When trigonal RbPbTlBr6 (11-20) (P312) (3.8 Å film) is calculated with HSE06, the calculated band gap is 3.1 eV.
When triclinic Se5S3 (P1) is calculated with rev-vdW-DF2, the calculated band gap is 0.3 eV.
When monoclinic Ba2SiO4 (P21/m) is calculated with DD-RSH-CAM, the calculated band gap is 7.9 eV.
We ran HSE06 on tetragonal Fe2CoPd3 (110) (P4/mmm) (5.6 Å film) and found that its calculated band gap is 0.0 eV.
When orthorhombic Sc2Zn3Ge (Fmmm) is calculated with HSE06, the calculated band gap is 0.0 eV.
We ran N12-SX on a (110) film of CaYIr (about 7 Å thick, with Mg for the outermost Ca) and found that its calculated band gap is 0.0 eV.
When trigonal LaIrRhO6 (P312) is calculated with HSE06 (remark: not the ground state; doubtful), the calculated band gap is 0.5 eV.
When orthorhombic SrBiAs (001) (Cmcm) (6.5 Å film) is calculated with HSE12, the calculated band gap is 0.0 eV.